| Crystal | Symmetry | Case | Method | Remark | Result | experiment |
|---|---|---|---|---|---|---|
| monoclinic O2RbSb | C2/c | - | r2SCAN | - | volume 21.1 Å³ per atom | - |
| orthorhombic CuMn2Sn2 | Pmma | - | r2SCAN | - | lattice constant a 5.402 Å; lattice constant b 4.328 Å; lattice constant c 7.592 Å | - |
| HfAuAg | P4/nmm | (100) surface, 8.6 Å film | HISS+SOC | - | theoretical band gap 0.00 eV | - |
| tetragonal ordered SrAu2Ga1.5Al0.5 | P-4m2 | V(Ga)^{0} (5-fold site), 30-atom cell, chemical potentials of the pure elements | rev-vdW-DF2 | doubtful: it includes the strain energy of another functional's geometry | formation energy 1.24 eV | - |
| monoclinic AlN6Sc4Y | C2/m | - | PET-OMat-S+D3(BJ) (machine-learned potential) | - | volume 11.4 Å³ per atom | - |
| Fr5HF4 | I4/m | - | HSE06 | - | theoretical smallest direct gap 4.425 eV | - |
| hexagonal Au15Pt | P-6m2 | V(Au)^{0} (site 1 of 5), 32 atoms per supercell | HSE06 | - | density of states within about 0.4 eV of the Fermi level 0.251 states/eV per atom | - |
| hexagonal Ni3Rh(0001) slab | P6_3/mmc | thickness t = 8.2 Å | r2SCAN | - | work function 4.99 eV | - |
| tetragonal CoGa6La | P4/mmm | - | HSE06 | - | density of states within about 0.4 eV of the Fermi level 0.269 states/eV per atom | - |
| tetragonal K2O4OsRb | I-4m2 | - | r2SCAN | - | volume 18.5 Å³ per atom | - |
| trigonal CCrMoN(11-20) slab | P3m1 | thickness t = 5.6 Å | r2SCAN+rVV10 | doubtful: it includes the strain energy of another functional's geometry | surface energy 2.88 J/m² | - |
| Ta7Cr6 | - | (10-11) film, about 8 Å thick | r2SCAN | - | density of states within about 0.2 eV of the Fermi level 1.058 states/eV per atom | - |
| orthorhombic AuNiSn2 | Pmmn | - | HSE06 | - | theoretical band gap 0.00 eV | - |
| tetragonal Be12W | I4/mmm | Be(W)^{0}, supercell of 52 atoms, under tungsten-rich conditions | PBEsol | - | formation energy 2.57 eV | - |
| orthorhombic CoGeMo(001) slab | Pnma | thickness t = 13.9 Å | r2SCAN | - | work function 4.43 eV | - |
| NbCoGe | Pnma | (001) surface, 7.1 Å film | PBEsol | - | density of states within about 0.2 eV of the Fermi level 1.151 states/eV per atom | - |
| ordered Hf0.6Ti0.4Se1.6Te0.4 | - | Cl(Se) (site 1 of 8) in a sheet, 1/16 substitution | PBEsol | - | work function 5.02 eV | - |
| monoclinic In2La2Pd(110) slab | C2/m | thickness t = 11.2 Å | r2SCAN+SOC | - | work function 2.89 eV | - |
| hexagonal Ga3PtZr2 | P6_3/mmc | Zr(Pt)^{0}, 36 atoms per supercell | mBEEF | - | density of states within about 0.4 eV of the Fermi level 0.750 states/eV per atom | - |
| tetragonal Al2Sc2Zn | P4/mbm | Sn(Al), 1/16 substitution | PET-MAD-S 1.6 (machine-learned potential) | - | substitution energy -0.31 eV | - |
| orthorhombic AlB2CoMn(010) slab | Amm2 | thickness t = 5.8 Å | HSEsol | - | theoretical band gap 0.00 eV | - |
| trigonal Pt2S4Se2Sn | P3m1 | Sb(Sn), 1/4 substitution | HSE06+D3(BJ) | doubtful: it includes the strain energy of another functional's geometry | substitution energy 1.22 eV | - |
| cubic neptunium monoantimonide | Fm-3m | - | LDA | - | density of states within about 0.4 eV of the Fermi level 3.737 states/eV per atom; spin polarisation near the Fermi level 94.28 %; largest spin moment on one atom 3.578 μB | ordered moment 2.5 μB (for Np, 4.2 K) |
| CdZn4S4Se | I-4m2 | I substituting for Se, 1 in 5 | r2SCAN | - | substitution energy 2.23 eV | - |
| orthorhombic strontium nickelate(001) slab | Pnma | thickness t = 8.0 Å | PBEsol | - | surface energy 0.90 J/m² | - |
| trigonal PtSSe | P3m1 | S(Se)^{0} (site 2 of 4), 36 atoms per supercell | r2SCAN+D3(BJ) | - | mean outward shift of the defect site's first shell of neighbours -0.047 Å; largest shift of a host atom 0.059 Å | - |
| monoclinic CoMnNiSe3 | P2_1/m | - | r2SCAN+rVV10 | doubtful | magnetic moment 0.74 μB per atom | - |
| trigonal ordered Mg0.5Zn0.5S(11-20) slab | P3m1 | thickness t = 3.9 Å | HSE06 | - | electron affinity 2.77 eV | - |
| cubic Ge3P4 | P-43m | Ge(P)^{0}, supercell of 28 atoms, under germanium-rich conditions | PBEsol | - | formation energy 0.68 eV | - |
| V2MnRu3 | P4/mmm | (101) surface, 11.3 Å film | r2SCAN | not the ground state | density of states within about 0.2 eV of the Fermi level 0.611 states/eV per atom; spin polarisation near the Fermi level 37.60 %; largest spin moment on one atom 4.149 μB | - |
| monoclinic Au2Pd6Pt(100) slab | C2/m | thickness t = 16.7 Å | BEEF-vdW | - | work function 5.27 eV | - |
| hexagonal As2La2Pd | P6_3/mmc | As(Pd)^{0}, 30-atom cell, chemical potentials of the pure elements | N12 | doubtful: it includes the strain energy of another functional's geometry | formation energy 1.13 eV | - |